DFT (LDA) gives K2PdHg2Cl8 (space group C2/m) (+3% biaxial strain in the (100) plane, other dimensions held) (remark: doubtful: it relaxed to a cell whose proportions differ from the given one's by over 8%) a direction-averaged hole mass mh (harmonic mean) of 1.631 m₀, an E_strain of 8.765 meV/atom and a mean biaxial stress (tension positive) of 1.906 GPa.

DFT (r2SCAN) gives ordered Cd0.375Hg0.125Zn0.5Te (space group R3m) a direction-averaged hole mass mh (harmonic mean) of 0.253 m₀.

r2SCAN+D4 predicts that Bi2SbGaS6 (space group R3m) (at 6 GPa) (remark: doubtful: the gap is so narrow that the bands may be inverted) has a direction-averaged hole mass mh (harmonic mean) of 0.272 m₀.

DFT (r2SCAN) predicts that NaAuO2 (sodium aurate) (space group Cmcm) (uniaxially strained by +2% along [010]) (remark: doubtful) has a direction-averaged hole mass mh (harmonic mean) of 2.082 m₀.

DFT (LDA) gives Ba5As2OSe (space group P4/mmm) a direction-averaged hole mass mh (harmonic mean) of 0.244 m₀.

DFT-PBEsol predicts that Sr3HfTiO7 (space group I4mm) has a direction-averaged hole mass mh (harmonic mean) of 1.385 m₀.

DFT-PBEsol gives YScTl2S4 (space group P2/m) a direction-averaged hole mass mh (harmonic mean) of 0.298 m₀, a shear modulus (VRH average) of 31.08 GPa, an isotropic Young's modulus in the Voigt–Reuss–Hill (VRH) scheme of 78.27 GPa, a Poisson's ratio (Hill) of 0.259 and a longitudinal wave velocity of the polycrystalline aggregate of 4.030 km s⁻¹.

DFT-PBEsol gives Sr2LuNbO6 (space group C2/m) a direction-averaged hole mass mh (harmonic mean) of 0.851 m₀.